Simulation summary

* Mg2Pt2Zn3 in #12: r2SCAN volume 16.5 Å^3/atom
* Y6SnSi2Te3 in #12: r²SCAN+rVV10 elastic stiffness constant C46 -9.2 GPa
* LuNpO4 in #166: r2SCAN magnetic moment per atom 0.33 μ_B/atom
* AgPd(SO4)2 in #2: r2SCAN band gap pressure coefficient -38.2 meV/GPa, calculated slope of Eg versus the natural logarithm of volume 1.55 eV, calculated direct-gap volume deformation potential aV 1.20 eV, logarithmic volume derivative of the magnetic moment -0.01, bulk modulus B 40.6 GPa
* In2GeTe in I-42d: r²SCAN+rVV10 E_hull 6 meV/atom, energy of cohesion 3.18 eV/atom, ρ 5.54 g/cm^3, formation enthalpy with spin-orbit coupling -0.212 eV/atom
* Mn3CoRh12 in #123: r2SCAN magnetic moment per atom 0.00 μ_B/atom
* Mn4InC2As in #187: r2SCAN shear modulus of elasticity 86.9 GPa, E-modulus 216 GPa, Poisson's ratio 0.24, ρ 7.42 g/cm^3, bulk modulus B 140 GPa, universal anisotropy 0.00
* La2MgNi3Sn4 in #115: r2SCAN bulk modulus B 87 GPa